Computed values

We ran r2SCAN+rVV10 on ordered Mg<sub>0.2</sub>Cd<sub>0.8</sub>Te (space group R3m) and found that its electron density of states mass is 0.11 m_e, its effective density of conduction states at 300 K is 9.8e+17 per cm³, its distance to the next conduction band is 0.84 eV, its hole mass is 0.88 m_e, its hole density of states mass is 1.6 m_e and its effective density of valence states at 300 K is 5.1e+19 per cm³.
We ran r2SCAN on RbH<sub>2</sub>Cl<sub>3</sub> (space group C2/c) and found that its electron density of states mass is 0.44 m_e, its effective density of conduction states at 300 K is 7.3e+18 per cm³, its distance to the next conduction band is 1.16 eV, its hole mass is 3.9 m_e, its hole density of states mass is 7.9 m_e and its effective density of valence states at 300 K is 5.6e+20 per cm³.
When C<sub>18</sub>H<sub>12</sub>Cl<sub>2</sub>N<sub>2</sub>O<sub>4</sub> (space group P-1) is calculated with r2SCAN+rVV10, the electron density of states mass is 7.1 m_e, the effective density of conduction states at 300 K is 4.7e+20 per cm³, the distance to the next conduction band is 0.92 eV, the hole mass is 22 m_e, the hole density of states mass is 15 m_e and the effective density of valence states at 300 K is 1.4e+21 per cm³.
We ran r2SCAN on LuAG (Al<sub>5</sub>Lu<sub>3</sub>O<sub>12</sub>) and found that its electron density of states mass is 1.0 m_e, its effective density of conduction states at 300 K is 2.5e+19 per cm³, its distance to the next conduction band is 0.27 eV, its hole mass is 5.1 m_e, its hole density of states mass is 7.4 m_e and its effective density of valence states at 300 K is 5e+20 per cm³.
We ran r2SCAN on LiDyZrS4 (space group Imma) and found that its electron density of states mass is 0.59 m_e, its effective density of conduction states at 300 K is 1.1e+19 per cm³, its distance to the next conduction band is 0.20 eV, its hole mass is 0.81 m_e, its hole density of states mass is 0.93 m_e and its effective density of valence states at 300 K is 2.3e+19 per cm³.
We ran r2SCAN on SnIn<sub>2</sub>ZnO<sub>6</sub> (space group R3) and found that its electron density of states mass is 0.21 m_e, its effective density of conduction states at 300 K is 2.4e+18 per cm³, its distance to the next conduction band is 4.13 eV, its hole mass is 4.1 m_e, its hole density of states mass is 7.7 m_e and its effective density of valence states at 300 K is 5.4e+20 per cm³.
We ran r2SCAN on HfCa<sub>2</sub>O<sub>4</sub> (space group Pbca) and found that its electron density of states mass is 0.99 m_e, its effective density of conduction states at 300 K is 2.5e+19 per cm³, its distance to the next conduction band is 0.13 eV, its hole mass is 6.5 m_e, its hole density of states mass is 18 m_e and its effective density of valence states at 300 K is 1.9e+21 per cm³.
We ran r2SCAN+U on Fe38O39 (space group P-1) and found that its electron density of states mass is 15 m_e, its effective density of conduction states at 300 K is 1.5e+21 per cm³, its distance to the next conduction band of its spin is 0.00 eV, its hole density of states mass is 13 m_e, its effective density of valence states at 300 K is 1.1e+21 per cm³ and its distance to the next valence band of its spin is 0.26 eV.
We ran r2SCAN+U on CoLiRbO<sub>3</sub> (space group Cmcm) and found that its electron density of states mass is 4.0 m_e, its effective density of conduction states at 300 K is 2e+20 per cm³, its distance to the next conduction band of its spin is 1.17 eV, its hole mass is 8.6 m_e, its hole density of states mass is 15 m_e and its effective density of valence states at 300 K is 1.4e+21 per cm³.
When RbNpO<sub>5</sub>C (space group Pmn2<sub>1</sub>) is calculated with r2SCAN, the electron density of states mass is 24 m_e, the effective density of conduction states at 300 K is 3e+21 per cm³, the distance to the next conduction band of its spin is 0.00 eV, the distance to the conduction bottom of the other spin is 0.27 eV, the hole mass is 12 m_e and the hole density of states mass is 7.5 m_e.
When Ag2OF3 (space group P-1) is calculated with r2SCAN+rVV10, the electron density of states mass is 5.1 m_e, the effective density of conduction states at 300 K is 2.9e+20 per cm³, the distance to the next conduction band of its spin is 0.06 eV, the hole mass is 8.4 m_e, the hole density of states mass is 9.4 m_e and the effective density of valence states at 300 K is 7.3e+20 per cm³.
When C<sub>9</sub>H<sub>10</sub>BF<sub>3</sub>N<sub>3</sub>P (space group P2<sub>1</sub>) is calculated with r2SCAN+rVV10, the electron density of states mass is 4.8 m_e, the effective density of conduction states at 300 K is 2.6e+20 per cm³, the distance to the next conduction band is 0.00 eV, the hole mass is 5.6 m_e, the hole density of states mass is 9.1 m_e and the effective density of valence states at 300 K is 6.9e+20 per cm³.
When CdSmCsTe<sub>3</sub> (space group Cmcm) is calculated with r2SCAN+rVV10, the electron density of states mass is 0.83 m_e, the effective density of conduction states at 300 K is 1.9e+19 per cm³, the distance to the next conduction band is 0.14 eV, the hole mass is 0.50 m_e, the hole density of states mass is 0.75 m_e and the effective density of valence states at 300 K is 1.6e+19 per cm³.
We ran r2SCAN on stannite SnMnCu<sub>2</sub>S<sub>4</sub> and found that its electron density of states mass is 0.22 m_e, its effective density of conduction states at 300 K is 2.7e+18 per cm³, its distance to the next conduction band of its spin is 1.13 eV, its hole mass is 1.3 m_e, its hole density of states mass is 2.0 m_e and its effective density of valence states at 300 K is 7.3e+19 per cm³.
When Mg2OsH4 (space group Cmcm) is calculated with r2SCAN, the electron density of states mass is 1.4 m_e, the effective density of conduction states at 300 K is 4.3e+19 per cm³, the distance to the next conduction band is 0.00 eV, the hole mass is 0.56 m_e, the hole density of states mass is 0.70 m_e and the effective density of valence states at 300 K is 1.5e+19 per cm³.
We ran r2SCAN+U+rVV10 on FeAgCsCl<sub>6</sub> (space group C2) and found that its electron density of states mass is 11 m_e, its effective density of conduction states at 300 K is 8.6e+20 per cm³, its distance to the next conduction band of its spin is 1.08 eV, its hole mass is 28 m_e, its hole density of states mass is 11 m_e and its effective density of valence states at 300 K is 9.3e+20 per cm³.
When Au<sub>2</sub>Sr<sub>5</sub>O<sub>8</sub> (space group I4/mmm) is calculated with r2SCAN, the electron density of states mass is 0.73 m_e, the effective density of conduction states at 300 K is 1.6e+19 per cm³, the distance to the next conduction band is 1.20 eV, the hole mass is 1.7 m_e, the hole density of states mass is 1.8 m_e and the effective density of valence states at 300 K is 5.9e+19 per cm³.
We ran r2SCAN on V<sub>3</sub>Ag<sub>2</sub>PoS<sub>6</sub> (space group P-62m) and found that its electron density of states mass is 2.6 m_e, its effective density of conduction states at 300 K is 1e+20 per cm³, its distance to the next conduction band of its spin is 0.36 eV, its hole mass is 1.1 m_e, its hole density of states mass is 2.1 m_e and its effective density of valence states at 300 K is 7.6e+19 per cm³.
We ran r2SCAN on Ru<sub>2</sub>Tb<sub>2</sub>O<sub>7</sub> (space group Fd-3m) and found that its electron density of states mass is 1.2 m_e, its effective density of conduction states at 300 K is 3.3e+19 per cm³, its distance to the next conduction band of its spin is 0.25 eV, its hole mass is 2.1 m_e, its hole density of states mass is 2.0 m_e and its effective density of valence states at 300 K is 7e+19 per cm³.
When W<sub>2</sub>CuDyO<sub>8</sub> (space group P-1) is calculated with r2SCAN, the electron density of states mass is 3.0 m_e, the effective density of conduction states at 300 K is 1.3e+20 per cm³, the distance to the next conduction band is 0.50 eV, the hole mass is 3.8 m_e, the hole density of states mass is 3.5 m_e and the effective density of valence states at 300 K is 1.7e+20 per cm³.
When Heusler AlNbRu<sub>2</sub> is calculated with HSE06+SOC, the electron density of states mass is 0.39 m_e, the effective density of conduction states at 300 K is 6.2e+18 per cm³, the hole mass is 0.37 m_e, the hole density of states mass is 0.51 m_e and the effective density of valence states at 300 K is 9.1e+18 per cm³.
When TaAgTl<sub>2</sub>S<sub>4</sub> (space group P2<sub>1</sub>/c) is calculated with r2SCAN+rVV10, the electron density of states mass is 2.8 m_e, the effective density of conduction states at 300 K is 1.2e+20 per cm³, the distance to the next conduction band is 0.06 eV, the hole mass is 0.98 m_e, the hole density of states mass is 2.2 m_e and the effective density of valence states at 300 K is 7.9e+19 per cm³.
When Sc<sub>3</sub>SBr<sub>4</sub>Cl<sub>3</sub> (space group P3m1) is calculated with r2SCAN+rVV10, the electron density of states mass is 6.0 m_e, the effective density of conduction states at 300 K is 3.7e+20 per cm³, the distance to the next conduction band is 0.00 eV, the hole mass is 3.3 m_e, the hole density of states mass is 5.5 m_e and the effective density of valence states at 300 K is 3.2e+20 per cm³.
When TiZnK<sub>2</sub>Se<sub>4</sub> (space group I-4) is calculated with r2SCAN+rVV10, the electron density of states mass is 0.94 m_e, the effective density of conduction states at 300 K is 2.3e+19 per cm³, the distance to the next conduction band is 0.39 eV, the hole mass is 2.0 m_e, the hole density of states mass is 3.2 m_e and the effective density of valence states at 300 K is 1.5e+20 per cm³.
We ran r2SCAN on PdZn<sub>2</sub>F<sub>6</sub> (space group P-31m) and found that its electron density of states mass is 26 m_e, its effective density of conduction states at 300 K is 3.4e+21 per cm³, its distance to the next conduction band of its spin is 0.03 eV, its hole mass is 9.0 m_e, its hole density of states mass is 12 m_e and its effective density of valence states at 300 K is 9.8e+20 per cm³.
We ran r2SCAN on double perovskite NdSr<sub>2</sub>SbO<sub>6</sub> and found that its electron density of states mass is 0.62 m_e, its effective density of conduction states at 300 K is 1.2e+19 per cm³, its distance to the next conduction band is 0.06 eV, its hole mass is 4.9 m_e, its hole density of states mass is 9.3 m_e and its effective density of valence states at 300 K is 7.1e+20 per cm³.
We ran r2SCAN+U on CoSr<sub>2</sub>SbO<sub>6</sub> (space group C2/m) and found that its electron density of states mass is 11 m_e, its effective density of conduction states at 300 K is 8.8e+20 per cm³, its distance to the next conduction band of its spin is 0.00 eV, its hole mass is 1.1 m_e, its hole density of states mass is 2.3 m_e and its effective density of valence states at 300 K is 8.6e+19 per cm³.
When Dion–Jacobson Ta<sub>2</sub>NdRbO<sub>7</sub> (space group P4/mmm) is calculated with r2SCAN, the electron density of states mass is 1.2 m_e, the effective density of conduction states at 300 K is 3.3e+19 per cm³, the distance to the next conduction band is 0.17 eV, the hole mass is 2.8 m_e, the hole density of states mass is 5.6 m_e and the effective density of valence states at 300 K is 3.3e+20 per cm³.
We ran r2SCAN+U on MnZnTl<sub>2</sub>F<sub>6</sub> (space group Fm-3m) and found that its electron density of states mass is 0.52 m_e, its effective density of conduction states at 300 K is 9.5e+18 per cm³, its distance to the next conduction band of its spin is 0.21 eV, its hole mass is 1.7 m_e, its hole density of states mass is 3.1 m_e and its effective density of valence states at 300 K is 1.4e+20 per cm³.
We ran r2SCAN on Na3AsOS3 (space group Cmc21) and found that its electron density of states mass is 0.61 m_e, its effective density of conduction states at 300 K is 1.2e+19 per cm³, its distance to the next conduction band is 0.20 eV, its hole mass is 6.0 m_e, its hole density of states mass is 5.4 m_e and its effective density of valence states at 300 K is 3.2e+20 per cm³.
When Ba2BiPaS6 (space group C2/m) is calculated with r2SCAN+rVV10, the electron density of states mass is 9.4 m_e, the effective density of conduction states at 300 K is 7.2e+20 per cm³, the distance to the next conduction band is 0.01 eV, the hole mass is 2.8 m_e, the hole density of states mass is 9.7 m_e and the effective density of valence states at 300 K is 7.6e+20 per cm³.
When RbVBr3 (space group P-3c1) is calculated with r2SCAN+U+rVV10, the electron density of states mass is 16 m_e, the effective density of conduction states at 300 K is 1.6e+21 per cm³, the distance to the next conduction band of its spin is 0.00 eV, the hole mass is 8.2 m_e, the hole density of states mass is 8.2 m_e and the effective density of valence states at 300 K is 5.9e+20 per cm³.